crystal & space group & case & functional & remark & result \\
\hline
AlCu & C2/m & (001) surface, 13.0 Å film & rVV10 & - & vacuum work function 4.60 eV \\
Co2AgCu & Cm & (010) surface, 7.7 Å film & PBEsol & - & magnetization M 0.84 Bohr magnetons per atom \\
Mg1 Se2 Zn1 & #160 & (11-20) surface plane, thickness t = 8.2 Å & HSE06@PBE & - & ionisation energy 6.63 eV \\
Hf1 S1 Se1 & #11 & ultrathin sheet, 2 ML & LDA & - & ionisation energy 6.01 eV \\
SrHfO3 & Pnma & (100) surface, 11.6 Å film & r2SCAN & - & specific surface energy 1.45 J/m² \\
Ge1 Si1 & #12 & - & PBE & - & lattice parameter a 13.15 Å; length of lattice vector b 3.969 Å; unit cell dimension c 11.22 Å; mass density 3.786 g cm⁻³; average nearest-neighbour interatomic distance 2.401 Å; conventional unit cell angle β 115.2 ° \\
Co1 Fe1 Mn1 Ni6 Pd3 & #6 & - & PBEsol & - & average DOS within approximately ±0.4 eV of the Fermi level 1.040 states/eV per atom; DOS spin polarization near E_F -53.95 %; maximum spin magnetic moment on a single atom 3.433 μ_B; mixing enthalpy with respect to Pm MnFe2Pd3Ni6 and Pm MnCo2Pd3Ni6 4.714 meV/atom \\
Cd2 Mn1 S3 & #156 & S-site Se (next to 3 Cd and 1 Mn), substituted fraction x = 1/12 & r2SCANh & not the ground state & calculated largest spacing between adjacent energy levels near the Fermi level 1.729 eV; calculated occupied-unoccupied gap 1.729 eV; cell spin magnetic moment 20 μ_B; maximum spin magnetic moment on a single atom 4.494 μ_B \\
In1 Sn1 & #12 & - & PBEsol & - & average DOS within approximately ±0.2 eV of the Fermi level 0.472 states/eV per atom; mean Fermi velocity ⟨v_F⟩ 13.16 10⁵ m/s \\
As1 Ga1 In1 Sb1 & #156 & - & PBEsol & - & lattice parameter a 4.293 Å; unit cell dimension c 7.150 Å; mass density 5.547 g cm⁻³; average nearest-neighbour interatomic distance 2.609 Å; average distance from Ga to its 4 nearest neighbors 2.594 Å \\
P-AuBr & - & ultrathin sheet, 3 ML & PBE+D3(BJ) & - & energy of cleavage 0.31 J/m² \\
Ge1 Sb2 Se4 & #166 & neutral Ge-on-Se antisite defect (next to 3 Ge and 3 Se), 28-atom supercell, elemental reference states & r2SCAN+rVV10 & doubtful: it includes the strain energy of another functional's geometry & formation enthalpy -0.02 eV \\
CsCl-type NiAl & - & (110) surface plane, thickness t = 8.2 Å & optB88-vdW & - & average DOS within approximately ±0.2 eV of the Fermi level 0.503 states/eV per atom \\
Ge3 S1 Te2 & #8 & (010) surface plane, thickness t = 8.1 Å & HSE06@PBE & - & calculated E_g^dir 1.193 eV \\
Ga1 Sb1 & - & (110) surface plane, thickness t = 4.4 Å & LDA & doubtful: it includes the strain energy of another functional's geometry & specific surface energy 0.54 J/m² \\
W & Im-3m & Hf substituting for W, 1 in 32 & PBEsol & - & lattice parameter a 3.162 Å; mean distance between the dopant and its 8 nearest neighbours 2.776 Å; relative change in volume per atom 0.715 % \\
Bi1 Lu1 Sb1 Sc1 & #160 & - & PET-OMAD-S (machine-learned potential) & - & C44 45.12 GPa; Poisson's ratio (Voigt–Reuss–Hill average) 0.323; longitudinal sound speed in the polycrystalline material 3.173 km/s; transverse acoustic velocity v_T in polycrystalline form 1.623 km/s; θ_D^el 180.6 K \\
N1 Zr1 & #139 & neutral vacant N site, biaxially strained by -3% in the (001) plane, supercell of 32 atoms, zirconium-rich & PBE & - & formation enthalpy -0.36 eV \\
ScAl5In2N8 & P2/m & - & MACE-MPA-0 (machine-learned potential) & - & enthalpy of formation -0.86 eV atom⁻¹ \\
Ge7 Si5 & #156 & - & MACE-MPA-0 (machine-learned potential) & - & enthalpy of formation 0.01 eV atom⁻¹ \\
Al5 B1 N6 & #146 & - & mBJ & - & calculated largest spacing between adjacent energy levels near the Fermi level 5.604 eV; calculated occupied-unoccupied gap 5.604 eV \\
Mg3 O4 Zn1 & #12 & neutral vacant Mg site (site 1 of 2), calculated in a cell of 32 atoms & PBE+D3 & - & cell spin magnetic moment 1.991 μ_B; maximum spin magnetic moment on a single atom 0.244 μ_B \\
Co2 Fe4 Mn1 Pt1 & #123 & - & PET-OMat-S (machine-learned potential) & - & enthalpy of formation 0.00 eV atom⁻¹ \\
Cd1 Pb1 S1 Se1 & #160 & - & PBE & - & calculated energy band gap 1.02 eV \\